Simulation summary

When H interstitial in amorphous In-Ga-Zn-O (In:Ga:Zn = 1:4:1) (mean over 3 sites with 1 In around the site, Fermi level at the conduction band minimum, against ½H2) is calculated with HSE06 hybrid DFT (remark: a learned potential made the glass; not checked against measurements), the defect formation energy ΔEf(q = -1) with q = -1 limited to hydride geometries is 1.20 eV.

When Ti(NH2)Cl4(ads) on TiN(100) with N/Ti termination is calculated with r2SCAN+rVV10//rev-vdW-DF2 (remark: the same calculation in rev-vdW-DF2 missed its lab check), the reaction energy to form it from solid titanium and gaseous HCl, NH3 and H2 is -9.89 eV.

We ran r2SCAN+rVV10//rev-vdW-DF2 on the cyclic fragment cyclo[CCHCH2CHCHCHCHCH] on the Si-terminated IrSi(011) slab (cell axes b < a < c) (remark: the same calculation in rev-vdW-DF2 missed its lab check) and found that its energy of formation from CH4(g) and H2(g) is 9.16 eV.

We ran optB88-vdW//rev-vdW-DF2 on CHCHCCHCHC* on Si-terminated TiSi2(021) (C49 phase, cell with a < c < b) (remark: the same calculation in rev-vdW-DF2 missed its lab check; the surface itself rearranges) and found that its energy of formation from CH4(g) and H2(g) is 6.07 eV.

When CHC(O)O on the (211) surface of rhodium is calculated with rev-vdW-DF2 (remark: this method missed its lab check), the reaction energy to form it from the gases CH4, H2O and H2 is 2.49 eV.

We ran RPBE//rev-vdW-DF2 on CH3NCH adsorbed on Ir(111) (remark: the same calculation in rev-vdW-DF2 missed its lab check) and found that its reaction energy to form it from the gases CH4, NH3 and H2 is 2.47 eV.

When MoO(C6H6) on the (111) surface of molybdenum is calculated with r2SCAN+rVV10//rev-vdW-DF2 (remark: the same calculation in rev-vdW-DF2 missed its lab check), the reaction energy to form it from solid molybdenum and gaseous CH4, H2O and H2 is 3.39 eV.

When CH3N(CH3)CH2CH(O)N(CH3)CH3 on the (0001) surface of cobalt is calculated with RPBE//rev-vdW-DF2 (remark: the same calculation in rev-vdW-DF2 missed its lab check), the E_form using CH4, NH3, H2O and H2 gases as references is 8.16 eV.

We ran r2SCAN meta-GGA on a-InGaZnO (In:Ga:Zn = 1:1:2) with one O atom replaced by F (nearest neighbors of the original O atom: Ga (1.90 Å), Zn (2.08 Å), In (2.09 Å), Zn (2.25 Å), EF = EC, vs. ½F2 and ½O2) (remark: a learned potential made the glass; not checked against measurements; one site in one model; the ion has left its site, so it's more like an interstitial near a neutral vacancy; includes a lasting rearrangement of the glass) and found that its formation energy in charge state -1 is 0.16 eV.

We ran HSE06 hybrid DFT on one added water molecule (whole or as two hydroxyls) in amorphous In-Ga oxide (In:Ga = 1:1) (at a site beside a void where it rests at charge 0 as two hydroxyls, with O bonded to In at 2.12 Å, In at 2.17 Å, and O bonded to Ga at 1.99 Å, Ga at 2.09 Å, In at 2.27 Å, Fermi level at the conduction band minimum, against water vapour) (remark: a learned potential made the glass; not checked against measurements, and a related check on crystals missed; without dispersion; one site in one model; includes a lasting rearrangement of the glass) and found that its formation energy in charge state 0 is -0.52 eV.

We ran rev-vdW-DF2 on CHCNC(ads) on IrAl(110) with Al/Ir termination (remark: this method missed its lab check) and found that its reaction energy to form it from the gases CH4, NH3 and H2 is 5.38 eV.

When CH3NHCH2 on the (10-11) surface of ruthenium is calculated with rev-vdW-DF2 (remark: this method missed its lab check), the reaction energy to form it from the gases CH4, NH3 and H2 is 0.58 eV.

When CH3C(CH2)N on the (110) surface of tungsten is calculated with r2SCAN+rVV10//rev-vdW-DF2 (remark: the same calculation in rev-vdW-DF2 missed its lab check), the reaction energy to form it from the gases CH4, NH3 and H2 is 0.68 eV.

We ran rev-vdW-DF2 on CH2CHN(ads) on NiAl(110) with Al/Ni termination (remark: this method missed its lab check) and found that its reaction energy to form it from the gases CH4, NH3 and H2 is 2.28 eV.

We ran r2SCAN+rVV10//rev-vdW-DF2 on SiN(CH3)2* on Si-terminated NiSi2(111) (remark: the same calculation in rev-vdW-DF2 missed its lab check) and found that its E_form using CH4, NH3, SiH4 and H2 gases as references is 1.07 eV.

We ran DFT (PBEsol) on Cu_ad on fcc Cu(111) (larger 150-site slab cell, bulk-terminated surface) (remark: not checked against measurements) and found that its formation energy with respect to the bulk is 0.95 eV.